Compound  Symmetry  Case  Theory  Remark  Result
wurtzite ZnO  -  pair made of S at the O position and an O vacancy (S_O–V_O), net spin moment: 1 μB for charge +1, 0 μB for charge 0  HISS  one charge is never the lowest (negative U); such values missed their lab check  luminescence band width at 0 K for capture of a hole by the defect with charge 0 0.41 eV
wurtzite AlN  P63mc  Re on Al's site, net spin 1 μB at charge +1 and 0 μB at charge 0  r2SCAN  such values missed their lab check  PL FWHM (0 K, electron capture, initial charge +1) 0.45 eV; luminescence band width at 0 K for capture of a hole by the defect with charge 0 0.47 eV
beta-Si₃N₄  P6₃/m  pair made of Hf at the Si position and Mg at the Si position (Hf_Si–Mg_Si), spin state with total moment 1 μB for defect charge +1 and 0 μB for defect charge 0, metastable form of the defect at charge 0  r2SCAN  one charge would lose its carrier to a band; depends on the cell's size; such values missed their lab check  PL FWHM (0 K, electron capture, initial charge +1) 0.43 eV
low quartz (SiO₂)  -  pair made of C at the O position and an O vacancy (C_O–V_O), net spin moment: 0 μB for charge +2, 1 μB for charge +1  HSE06  an unsure charge correction; such values missed their lab check  PL FWHM (0 K, electron capture, initial charge +2) 0.67 eV
HfZrO4  Pc  Si on Hf's site next to a vacancy of O, on the O site with 2 Hf + 1 Zr neighbours at a mean 2.11 Å, net spin 1 μB at charge +1 and 0 μB at charge 0, in a metastable form at charge +1  r2SCAN  it has rearranged away from the named sites; one charge is never the lowest (negative U); the host also self-traps holes; such values missed their lab check  luminescence band width at 0 K for capture of a hole by the defect with charge 0 0.52 eV
4H-SiC  P63mc  C on Si's site next to Cl on C's site, on the hexagonal site of C and the quasi-cubic site of Si, net spin 1 μB at charge +2 and 0 μB at charge +1, in a metastable form at charge +2  HSE06  such values missed their lab check  PL FWHM (0 K, electron capture, initial charge +2) 0.34 eV; luminescence band width at 0 K for capture of a hole by the defect with charge +1 0.56 eV
InGaZnO₄  P2/m  pair made of F at the O position and a F interstitial defect (F_O–Fᵢ), ordered-cation model, O site with local environment Ga×2, Zn×2, mean 1.99 Å, N↑ − N↓ equivalent to 1 μB at q = +1 and 0 μB at q = 0  HISS  such values missed their lab check  PL FWHM (0 K, electron capture, initial charge +1) 0.58 eV
zinc-blende SiGe  -  pair made of Sb at the Si position and a Si vacancy (Sb_Si–V_Si), chemically ordered alloy, total spin moment of 0 μ_B in the +1 charge state and 1 μ_B in the 0 charge state  r2SCAN  the same atoms are lower as another defect; the spin is unsure; such values missed their lab check  PL FWHM (0 K, electron capture, initial charge +1) 0.03 eV
zinc-blende GaP  F-43m  Ga on P's site, net spin 1 μB at charge -1 and 0 μB at charge -2  DD-r²SCAN  such values missed their lab check  PL FWHM (0 K, electron capture, initial charge -1) 0.20 eV; luminescence band width at 0 K for capture of a hole by the defect with charge -2 0.17 eV
monoclinic HfO2  P21/c  Ti on Hf's site next to interstitial N, net spin 1 μB at charge -2 and 0 μB at charge -3, in a metastable form at charge -2  DD-r²SCAN  one charge is never the lowest (negative U); the same atoms are lower as another defect; such values missed their lab check  PL FWHM (0 K, electron capture, initial charge -2) 0.49 eV
α-GaN  -  pair made of Fe at the Ga position and In at the Ga position (Fe_Ga–In_Ga), spin state with total moment 5 μB for defect charge 0 and 4 μB for defect charge -1, metastable form of the defect at charge -1  HISS  such values missed their lab check  PL FWHM (0 K, electron capture, initial charge 0) 0.49 eV; luminescence band width at 0 K for capture of a hole by the defect with charge -1 0.50 eV
C  Fd-3m  Re on C's site, net spin 2 μB at charge +1 and 1 μB at charge 0  HSE06  such values missed their lab check  PL FWHM (0 K, electron capture, initial charge +1) 0.14 eV; luminescence band width at 0 K for capture of a hole by the defect with charge 0 0.13 eV
cubic InP  F4̄3m  Nb at the In position (Nb_In), net spin moment: 0 μB for charge +2, 1 μB for charge +1  HISS  such values missed their lab check  PL FWHM (0 K, electron capture, initial charge +2) 0.17 eV
beta-Ga2O3  C2/m  Zn on Ga's site next to interstitial H, on the Ga site with 4 O neighbours at a mean 1.84 Å, net spin 1 μB at charge +1 and 0 μB at charge 0  DD-r²SCAN  such values missed their lab check  PL FWHM (0 K, electron capture, initial charge +1) 0.60 eV
monoclinic ZrO₂  P2₁/c  interstitial Zr (Zrᵢ), net spin moment: 0 μB for charge +4, 1 μB for charge +3  HSE06  an unsure charge correction; such values missed their lab check  PL FWHM (0 K, electron capture, initial charge +4) 0.52 eV
bixbyite In2O3  Ia-3  Te on O's site, net spin 1 μB at charge +3 and 0 μB at charge +2, in a metastable form at charge +2  HSE06  it has rearranged away from the named sites; one charge is never the lowest (negative U); the host also self-traps holes; such values missed their lab check  luminescence band width at 0 K for capture of a hole by the defect with charge +2 0.39 eV
zinc-blende GaAs  F-43m  As on Ga's site next to interstitial H, net spin 1 μB at charge 0 and 0 μB at charge -1  HISS  one charge is never the lowest (negative U); such values missed their lab check  PL FWHM (0 K, electron capture, initial charge 0) 0.13 eV; luminescence band width at 0 K for capture of a hole by the defect with charge -1 0.12 eV
rock-salt MgO  -  Pd at the Mg position (Pd_Mg), net spin moment: 2 μB for charge 0, 1 μB for charge -1  HISS  such values missed their lab check  PL FWHM (0 K, electron capture, initial charge 0) 0.74 eV; luminescence band width at 0 K for capture of a hole by the defect with charge -1 0.72 eV
cubic Y2O3  Ia-3  vanadium (V, which isn't a vacancy) on Y's site, on the Y site with 6 O neighbours at a mean 2.28 Å, net spin 1 μB at charge +3 and 0 μB at charge +2  DD-r²SCAN  such values missed their lab check  PL FWHM (0 K, electron capture, initial charge +3) 0.56 eV